GW (G0W0@r2SCAN) gives BrCl3Sb4Se4 (P3m1, #156) a computed band gap E_g of 1.59 eV.
HSE06 hybrid DFT gives InNiSe2 (P-6m2) a computed band gap E_g of 0.00 eV.
B1WC predicts that Al2GaN4Sc (Cmmm, #65) (uniaxially strained by -1.5% along [100]) has a computed band gap E_g of 3.42 eV.
r2SCAN meta-GGA predicts that caesium magnesium bromide (P6_3/mmc, #194) has a computed band gap E_g of 4.94 eV.